| Crystal | Space group | System | experiment | Functional | Remark | Result |
|---|---|---|---|---|---|---|
| Mo2ZrHfO8 | C222 | - | - | CHGNet 0.3.0 (machine-learned potential) | - | Hill-averaged shear modulus G_H 28.30 GPa; Young's modulus (Voigt–Reuss–Hill average) 78.81 GPa; Poisson's ratio from the Hill-averaged bulk and shear moduli 0.392; polycrystalline longitudinal sound velocity 5.256 km/s; polycrystalline transverse sound velocity 2.213 km/s; elastic Debye temperature θ_D 308.3 K |
| ZrHfSr2O6 | P4/m | - | - | MACE-MPA-0 (machine-learned potential) | - | Hill-averaged shear modulus G_H 92.63 GPa; Young's modulus (Voigt–Reuss–Hill average) 230.3 GPa; C11 238.4 GPa; C12 86.85 GPa; C13 92.97 GPa; C33 341.0 GPa |
| SnGe7Pb4 | P3m1 | - | - | PET-MAD-S 1.6 (machine-learned potential) | - | Hill-averaged shear modulus G_H 21.29 GPa; Young's modulus (Voigt–Reuss–Hill average) 55.54 GPa; C11 75.40 GPa; C12 33.25 GPa; C13 29.83 GPa; C33 90.11 GPa |
| TiCa2TeO6 | C2/m | - | - | SevenNet-l3i5 (machine-learned potential) | - | Hill-averaged shear modulus G_H 62.35 GPa; Young's modulus (Voigt–Reuss–Hill average) 163.9 GPa; Poisson's ratio from the Hill-averaged bulk and shear moduli 0.314; polycrystalline longitudinal sound velocity 7.105 km/s; polycrystalline transverse sound velocity 3.698 km/s; elastic Debye temperature θ_D 526.6 K |
| ScLiSTe | Pmm2 | - | - | PBE | doubtful | Hill-averaged shear modulus G_H 29.48 GPa; Young's modulus (Voigt–Reuss–Hill average) 73.86 GPa; Poisson's ratio from the Hill-averaged bulk and shear moduli 0.253; polycrystalline longitudinal sound velocity 4.796 km/s; polycrystalline transverse sound velocity 2.759 km/s; elastic Debye temperature θ_D 322.3 K |
| Sc2RuFeO6 | R3 | - | - | SevenNet-0 (machine-learned potential) | - | Hill-averaged shear modulus G_H 49.31 GPa; Young's modulus (Voigt–Reuss–Hill average) 133.0 GPa; C11 219.8 GPa; C12 130.3 GPa; C13 112.5 GPa; C33 182.2 GPa |
| BiCaSr | I4/mmm | - | - | PBE | - | Hill-averaged shear modulus G_H 18.80 GPa; Young's modulus (Voigt–Reuss–Hill average) 45.35 GPa; C11 44.83 GPa; C12 8.60 GPa; C13 14.49 GPa; C33 75.98 GPa |
| Al4CuIr | P4/mmm | - | - | PET-OMAD-S (machine-learned potential) | - | Hill-averaged shear modulus G_H 51.75 GPa; Young's modulus (Voigt–Reuss–Hill average) 135.5 GPa; C11 198.6 GPa; C12 47.73 GPa; C13 90.47 GPa; C33 222.7 GPa |
| tungsten carbide | P63mc | - | WC (simple hexagonal, P-6m2): Young's modulus = 696 GPa; WC (δ-WC, hexagonal, P-6m2): shear modulus = 274 GPa | PET-MAD-S 1.6 (machine-learned potential) | - | Hill-averaged shear modulus G_H 37.13 GPa; Young's modulus (Voigt–Reuss–Hill average) 106.3 GPa; C11 286.7 GPa; C12 200.8 GPa; C13 244.9 GPa; C33 542.2 GPa |
| fluorite-type CoSi2 | Fm-3m | - | Young's modulus = 160 GPa, C11 = 225 GPa (single crystal, 298 K, ultrasonic), C12 = 138 GPa (single crystal, 298 K, ultrasonic), C44 = 84 GPa (single crystal, 298 K, ultrasonic) | PET-MAD-S 1.6 (machine-learned potential) | - | Hill-averaged shear modulus G_H 62.19 GPa; Young's modulus (Voigt–Reuss–Hill average) 165.7 GPa; C11 219.8 GPa; C12 137.4 GPa; C44 81.97 GPa; Poisson's ratio from the Hill-averaged bulk and shear moduli 0.332 |
| rock-salt InP | Fm-3m | - | InP (F-43m): shear modulus = 33 GPa, Young's modulus = 89 GPa, Poisson's ratio = 0.36, longitudinal speed of sound = 5.13 km/s, transverse speed of sound = 3.1 km/s | GFN1-xTB (tight binding) | - | Hill-averaged shear modulus G_H 52.20 GPa; Young's modulus (Voigt–Reuss–Hill average) 133.7 GPa; total energy per atom referenced to the zinc-blende (B3) structure -8.41 meV atom⁻¹; Poisson's ratio from the Hill-averaged bulk and shear moduli 0.280; polycrystalline longitudinal sound velocity 5.322 km/s; polycrystalline transverse sound velocity 2.941 km/s |
| MoWSi4 | P2 | - | - | PET-OMat-S (machine-learned potential) | - | Hill-averaged shear modulus G_H 130.9 GPa; Young's modulus (Voigt–Reuss–Hill average) 323.9 GPa |
| titanium orthosilicate | Cmmm | - | - | MACE-MPA-0 (machine-learned potential) | - | Hill-averaged shear modulus G_H 153.7 GPa; Young's modulus (Voigt–Reuss–Hill average) 382.3 GPa; Poisson's ratio from the Hill-averaged bulk and shear moduli 0.244; polycrystalline longitudinal sound velocity 10.41 km/s; polycrystalline transverse sound velocity 6.061 km/s; elastic Debye temperature θ_D 953.4 K |
| Hf2RuNb2N5 | R3m | - | - | PET-OMat-S (machine-learned potential) | - | Hill-averaged shear modulus G_H 111.4 GPa; Young's modulus (Voigt–Reuss–Hill average) 292.1 GPa; C11 456.4 GPa; C12 186.3 GPa; C13 194.5 GPa; C33 303.8 GPa |
| NbBaAsO6 | P312 | - | - | MACE-MPA-0 (machine-learned potential) | - | Hill-averaged shear modulus G_H 38.27 GPa; Young's modulus (Voigt–Reuss–Hill average) 100.5 GPa; C11 190.1 GPa; C12 94.96 GPa; C13 42.48 GPa; C33 112.8 GPa |
| zirconium monosilicide | Fm-3m | fixed ZrAs cell | - | SevenNet-l3i5 (machine-learned potential) | - | Hill-averaged shear modulus G_H 37.78 GPa; Young's modulus (Voigt–Reuss–Hill average) 102.1 GPa; C11 245.7 GPa; C12 49.49 GPa; C44 17.37 GPa |
| HgGa2Te4 | I-4 | - | - | PBE | - | Hill-averaged shear modulus G_H 15.27 GPa; Young's modulus (Voigt–Reuss–Hill average) 38.05 GPa; C11 37.54 GPa; C12 15.29 GPa; C13 20.03 GPa |
| AlIn4P5 | Cm | - | - | PET-OMAD-S (machine-learned potential) | - | Hill-averaged shear modulus G_H 32.24 GPa; Young's modulus (Voigt–Reuss–Hill average) 83.56 GPa |
| NbTaAs2 | Pm | - | - | PET-OMAD-S (machine-learned potential) | - | Hill-averaged shear modulus G_H 42.12 GPa; Young's modulus (Voigt–Reuss–Hill average) 115.7 GPa; Poisson's ratio from the Hill-averaged bulk and shear moduli 0.373; polycrystalline longitudinal sound velocity 4.820 km/s; polycrystalline transverse sound velocity 2.167 km/s; elastic Debye temperature θ_D 269.8 K |
| Mg3ZnO4 | Pm-3m | - | - | PBE+D3(BJ) | - | Hill-averaged shear modulus G_H 116.7 GPa; Young's modulus (Voigt–Reuss–Hill average) 281.9 GPa; C11 293.7 GPa; C12 93.96 GPa; C44 129.5 GPa |
| Al4P3Sb | Amm2 | - | - | PBE | - | Hill-averaged shear modulus G_H 40.80 GPa; Young's modulus (Voigt–Reuss–Hill average) 102.7 GPa; Poisson's ratio from the Hill-averaged bulk and shear moduli 0.259; empirically predicted hardness H_V 6.160 GPa; polycrystalline longitudinal sound velocity 6.557 km/s |
| scandium nitride | P63/mmc | - | ScN (Fm-3m): Debye temperature = 721 K | WC | doubtful | Hill-averaged shear modulus G_H 130.9 GPa; Young's modulus (Voigt–Reuss–Hill average) 322.3 GPa; Poisson's ratio from the Hill-averaged bulk and shear moduli 0.231; polycrystalline longitudinal sound velocity 9.376 km/s; polycrystalline transverse sound velocity 5.546 km/s; elastic Debye temperature θ_D 810.3 K |
| SnGeO2S2 | Cmmm | - | - | MACE-MPA-0 (machine-learned potential) | - | Hill-averaged shear modulus G_H 35.54 GPa; Young's modulus (Voigt–Reuss–Hill average) 92.77 GPa |
| SnTiSr2O6 | P4/mmm | - | - | PBE | - | Hill-averaged shear modulus G_H 96.09 GPa; Young's modulus (Voigt–Reuss–Hill average) 239.1 GPa; C11 290.1 GPa; C12 87.02 GPa; C13 87.96 GPa |
| Sn4Se3S | Pm-3m | - | - | MACE-MPA-0 (machine-learned potential) | - | Hill-averaged shear modulus G_H 20.05 GPa; Young's modulus (Voigt–Reuss–Hill average) 53.09 GPa; C11 112.7 GPa; C12 18.93 GPa; C44 10.41 GPa; Poisson's ratio from the Hill-averaged bulk and shear moduli 0.324 |
| GaIn3As4 | P-43m | - | - | PBE | doubtful | Hill-averaged shear modulus G_H 20.86 GPa; Young's modulus (Voigt–Reuss–Hill average) 55.07 GPa; C11 71.14 GPa; C12 41.05 GPa; C44 25.96 GPa; Poisson's ratio from the Hill-averaged bulk and shear moduli 0.320 |
| In5P3As2 | Cm | - | - | PET-OMAD-S (machine-learned potential) | - | Hill-averaged shear modulus G_H 28.78 GPa; Young's modulus (Voigt–Reuss–Hill average) 74.48 GPa; Poisson's ratio from the Hill-averaged bulk and shear moduli 0.294; empirically predicted hardness H_V 4.345 GPa; polycrystalline longitudinal sound velocity 4.389 km/s; polycrystalline transverse sound velocity 2.371 km/s |
| BaAl2HfO6 | P4/mmm | - | - | MACE-MPA-0 (machine-learned potential) | - | Hill-averaged shear modulus G_H 89.83 GPa; Young's modulus (Voigt–Reuss–Hill average) 231.0 GPa; C11 274.2 GPa; C12 174.1 GPa; C13 106.7 GPa; C33 298.4 GPa |
| Ga2MgGeN4 | Pmm2 | - | - | PET-MAD-S 1.6 (machine-learned potential) | - | Hill-averaged shear modulus G_H 98.15 GPa; Young's modulus (Voigt–Reuss–Hill average) 245.1 GPa |
| ZnCdSe2 | I-42d | - | - | r2SCAN | - | Hill-averaged shear modulus G_H 21.81 GPa; Young's modulus (Voigt–Reuss–Hill average) 58.21 GPa; C11 77.31 GPa; C12 50.26 GPa; C13 49.73 GPa |
| indium nitride | Fm-3m | fixed YN cell | - | MACE-MPA-0 (machine-learned potential) | - | Hill-averaged shear modulus G_H 50.36 GPa; Young's modulus (Voigt–Reuss–Hill average) 127.3 GPa; C11 116.0 GPa; C12 77.01 GPa; C44 93.06 GPa |
| Cu3Au-type PbPt3 | - | - | - | PET-OMat-S (machine-learned potential) | - | Hill-averaged shear modulus G_H 40.28 GPa; Young's modulus (Voigt–Reuss–Hill average) 112.2 GPa; C11 216.1 GPa; C12 151.5 GPa; C44 46.73 GPa; Poisson's ratio from the Hill-averaged bulk and shear moduli 0.392 |